Simulation summary

crystal & system & functional & remark & result \\
\hline
a-Al2O3 with a surface OH coverage of 7.2 per nm² & reaction PH2(tBu) → C4H10P* + H* (by P-H scission, with the H going to the surface's O; PH2(tBu) = (tert-butyl)phosphine), 1.11 nm² cell & optB88-vdW//r2SCAN+rVV10 & not checked against measurements; one patch of a glass that a learned potential made; the slab has a lower form & reaction energy to the adsorbed products, relative to the separated reactants 0.10 eV \\
reaction Al(C2H5)2(Cp)* → Al(C2H5)(Cp)* + C2H5* on Al-terminated θ-CuAl2(001) & - & rev-vdW-DF2 & this method puts whole depositions too far uphill; a bond is so stretched that an adsorbate may be little more than its pieces & energy of reaction with all species adsorbed separately -0.30 eV \\
CH3CCHCCH3* → CH3CCH* + CH3C* on Al/Ni-terminated NiAl(110) & - & RPBE//rev-vdW-DF2 & not checked against measurements & energy of reaction with all species adsorbed separately -0.40 eV \\
reaction Ir(acac)3* + H* → Ir(acac)2* + Hacac* on Ir(211) & Hacac: acetylacetone (enol), acac: acetylacetonate & rev-vdW-DF2 & this method puts whole depositions too far uphill & energy of reaction with all species adsorbed separately -2.79 eV \\
Pt(111) (clean surface) & reaction HfCl4 → HfCl3* + Cl* at a full inhibitor layer of acetic acid (bound by AcOH → C2H3O2* + ½ H2; 7.2 per nm²), less one molecule per cell,, 1.67 nm² cell & r2SCAN+rVV10 & not checked against measurements; includes a rearrangement of the surface; the inhibitors move aside, over an unknown barrier & reaction energy to the adsorbed products, relative to the separated reactants -1.55 eV \\
otherwise clean 2×1-reconstructed Si(001) under an in-plane strain of +1.5% & reaction SiH2Cl* → SiH2* + Cl* (decomposition of an adsorbed fragment; the group's Cl moves to a surface Si atom that is three or more bonds from its site, and its Si atom bonds to a surface Si atom that is two bonds from its site) at the two atoms of one dimer (Si-SiH2Cl and Si-Cl), 2.44 nm² cell & HSE06-D3(BJ)//r2SCAN+rVV10 & not checked against measurements; a bare dimer is flat rather than buckled in some state; on this stretched face a flat dimer may be lower; the path was followed in a higher electronic state & energy of reaction -0.61 eV \\
the reaction MoN(CO)* → MoN* + CO* on Mo/N-terminated β-Mo2N(001) & - & optB88-vdW//rev-vdW-DF2 & this method puts whole depositions too far uphill & energy of reaction with all species adsorbed separately 0.06 eV \\
CH3CH(CH3)NCH2(ads) → CH3CH(CH3)NCH(ads) + H(ads) on CoAl(110) with mixed Al/Co termination & - & optB88-vdW//rev-vdW-DF2 & not checked against measurements & energy of reaction with all species adsorbed separately -0.55 eV \\
a-SiO2 with a surface OH coverage of 4.1 per nm² & reaction O-H* + Ru(tmm)(CO)3 → O-Ru(CO)3(tmm·H)* (Ru(tmm)(CO)3 = tricarbonyl(trimethylenemethane)ruthenium) at a full inhibitor layer of (3-aminopropyl)triethoxysilane (bound by APTES + H* → SiC7H18NO2* + C2H6O; 1.4 per nm²), 1.45 nm² cell & r2SCAN+rVV10 & not checked against measurements; one patch of a glass that a learned potential made; the slab has a lower form & reaction energy to the adsorbed products, relative to the separated reactants 0.27 eV \\
SiI(CH3)2* → Si(CH3)2* + I* on Cu(111) & - & rev-vdW-DF2 & not checked against measurements; an adsorbate has partly split & energy of reaction with all species adsorbed separately -0.08 eV \\
TiN(100) (clean surface) & reaction PhSH → SPh* + H* (by S-H scission, with the H going to the surface's N; PhSH = benzenethiol), 1.16 nm² cell & optB88-vdW//r2SCAN+rVV10 & not checked against measurements & reaction energy to the adsorbed products, relative to the separated reactants -1.37 eV \\
otherwise H-covered 4H-SiC(11-20) & reaction SiCl2(g) → SiCl2* (addition to dangling bonds; one Si atom bonds to the bare site) at a bare Si atom, a neighbouring C bears H, 1.07 nm² cell & r2SCAN+rVV10 & not checked against measurements & reaction energy from separated reactants to product -1.88 eV \\
the reaction Ta(CH3O)2(NH)* → Ta(CH3O)2N* + H* on N-terminated ε-TaN(10-11) & - & RPBE//rev-vdW-DF2 & this method puts whole depositions too far uphill & energy of reaction with all species adsorbed separately -0.64 eV \\
the reaction SiCl2F2* → SiCl2F* + F* on Si-terminated PtSi(011) (axes b < a < c) & - & rev-vdW-DF2 & not checked against measurements & energy of reaction with all species adsorbed separately -1.19 eV \\
H-elimination step cyclo[CH2CH2CH2CH2CH2CH2]* → cyclo[CH2CH2CH2CH2CH2CH]* + H* on an Ni(111) slab & - & optB88-vdW//rev-vdW-DF2 & not checked against measurements & energy of reaction with all species adsorbed separately 0.33 eV \\
non-crystalline AlN & reaction Al-N + HF → Al-F + H-N of one molecule with one Al-N bond, mean over 3 typical bonds & rev-vdW-DF2 on r2SCAN+rVV10 geometries & the same calculation in r2SCAN+rVV10 missed its lab check on reaction energies; a learned potential made the glass; the search is unsure in glasses with a metal; many such bonds gave no path; at some sites the attacked bond doesn't fully break & reaction energy ΔE referenced to the isolated molecule and the bare glass, negative if favorable 0.16 eV \\
CHOH* → HCO* + H* on Co(0001) & - & optB88-vdW//rev-vdW-DF2 & not checked against measurements & energy of reaction with all species adsorbed separately -0.56 eV \\
the reaction W(Cp)* + O* → W* + cyclo[CH(O)CHCHCHCH]* on W(110) & - & optB88-vdW//rev-vdW-DF2 & this method puts whole depositions too far uphill & energy of reaction with all species adsorbed separately 1.61 eV \\
reaction Mo((CH3)3CN)(N(CH3)2)* → Mo((CH3)3CN)* + N(CH3)2* on Si-terminated Mo5Si3(110) & - & rev-vdW-DF2 & this method puts whole depositions too far uphill; a ligand is bound by another atom than usual & energy of reaction with all species adsorbed separately -0.05 eV \\
Mo(CH3C(CH2)(CH3)N)* → Mo* + CH3C(CH2)(CH3)N* on Mo(321) & - & r2SCAN+rVV10//rev-vdW-DF2 & this method puts whole depositions too far uphill & energy of reaction with all species adsorbed separately -0.13 eV \\
elementary step Al(CH3)F* + * → Al(CH3)* + F* on RuAl(100) with Al termination & - & optB88-vdW//rev-vdW-DF2 & this method puts whole depositions too far uphill & energy of reaction with all species adsorbed separately 0.69 eV \\
β-Si3N4(0001) with F and NH coverages of 6.0 and 6.0 nm⁻², respectively & etch step (*N)SiF3 + *Si-F → *N-*Si + SiF4(g), where the two that stay were already bonded before the step (SiF4 leaving, with a neighbour's F; once the site has reacted with 2 HF), 1.50 nm² cell & r2SCAN+rVV10 & this method missed its lab check on desorption & energy change of reaction through to fully separated products 3.19 eV \\
SiBr4* → SiBr3* + Br* on the Si-terminated (10-11) surface of hexagonal MoSi2 & - & r2SCAN+rVV10//rev-vdW-DF2 & not checked against measurements; the surface itself rearranges & energy of reaction with all species adsorbed separately -1.24 eV \\
step in which adsorbed AlH(CH3)2Cl and adsorbed Rh(CO)2 react to give adsorbed Rh(CH3)(CO)2 and adsorbed AlH(CH3)Cl on Al/Rh-terminated RhAl(110) & - & r2SCAN+rVV10//rev-vdW-DF2 & this method puts whole depositions too far uphill; a bond is so stretched that an adsorbate may be little more than its pieces & energy of reaction with all species adsorbed separately 0.30 eV \\